Calculated properties

* C₂₃H₂₈NO₃P (space group P1): r2SCAN+rVV10 shear modulus 4.8 GPa, Young's modulus 12.7 GPa, Poisson ratio 0.32, density 1.31 g/cm³, hydrostatic bulk modulus 11.6 GPa, universal anisotropy index 4.0
* Cu₆Al₅ (space group Cmmm): DFT (r2SCAN) resistivity times mean free path along worst axis 15.3 ×10⁻¹⁶ Ω m²